Within LDA (VWN), the (111) surface plane of PuRh3 (#221) (4.5 Å thin film) (remark: doubtful: it includes the strain energy of another functional's geometry) is found to have a γ_surf of 2.28 J m⁻². The (100) surface plane of Pb3SSe2 (#11) (14.8 Å thin film) was studied in optPBE-vdW, where its γ_surf equals 0.49 J m⁻². Within vdW-DF-cx, the (100) surface of Y2Ni2Ga (Immm) (8.3 Å film) (remark: doubtful: it includes the strain energy of another functional's geometry) is found to have a γ_surf of 1.79 J m⁻². Within PBEsol, the (001) surface of KGaH2 (Cmcm) (4.5 Å film) is found to have a γ_surf of 0.43 J m⁻². Within PBEsol, the (100) surface plane of IrIn5 (#140) (10.6 Å thin film) is found to have a γ_surf of 0.72 J m⁻². Within LDA, the (001) surface plane of Cs2ZrCl4Br2 (#12) (12.2 Å thin film) (remark: doubtful: it includes the strain energy of another functional's geometry) is found to have a γ_surf of 0.08 J m⁻². Within MS-PBEl, the (100) surface of YPd2Si2 (I4/mmm) (12.3 Å film) (remark: doubtful: it includes the strain energy of another functional's geometry) is found to have a γ_surf of 1.63 J m⁻². Within rev-vdW-DF2, the (001) surface plane of Pb2PdCl6 (#14) (12.1 Å thin film) (remark: doubtful: it includes the strain energy of another functional's geometry) is found to have a γ_surf of 0.26 J m⁻².